Calculated properties

| Crystal | System | Theory | Remark | avg. bond length (stretching bonds) [Å] | Longitudinal interatomic force constant (Cartesian IFC) of the bond [eV/Å²] |
|---|---|---|---|---|---|
| α-cristobalite SiO2(101) with a single-silanol density of 4.9 nm⁻² | band of the O-H stretch of OH bonded to Al (one mode per cell) at the reacting site after the step Al-O-H* + Hf(NMe2)4 → Al-O-Hf(NMe2)3* + HNMe2 (earlier: AlMe3 monomer binds at O-H and loses Me as CH4, then H2O replaces the grafted group's Me with OH, releasing CH4 (twice)), cell area 1.6 nm² | r2SCAN+rVV10 | the product may have lower forms | 0.957 | 51.8 |